First-principles data

Crystal	Symmetry	Functional	Remark	Hole eff. mass (directional harmonic avg.) [m_0]
Rb2CuAuO4	No. 38	TASK	doubtful	2.356